When Al2PAs (R3m) is calculated with DFT-PBE (remark: without LO-TO splitting), the ω$_{max}$(Γ) is 414 cm⁻¹.

When Ba$_2$LaAg$_5$Se$_6$ (barium lanthanum silver selenide) (C2/m) is calculated with MACE-MPA-0 (machine-learned potential) (remark: without LO-TO splitting), the ω$_{max}$(Γ) is 216 cm⁻¹.